{"formula": "Co₃Sc₂Zr", "sg": "P4/mmm", "xc": "r²SCAN+rVV10", "density of states within about 0.4 eV of the Fermi energy [states/eV per atom]": 0.399, "DOS spin polarization near EF [%]": 37.67, "largest on-site spin moment [μ_B]": 1.188}